Computed values

We ran RPBE on rescaled r²SCAN geometries on an unsupported 0.67-nm-thick nanosheet with (110) faces, made of rhodium (Rh) (space group Fm3̄m, No. 225) (5 atomic planes, ordered array of 9.8 H adatoms per nm² on the upper surface) (remark: not checked against measurements) and found that its energy of adsorption per hydrogen atom from 1/2 H₂, negative when bound, neglecting zero-point vibrations is -0.28 eV.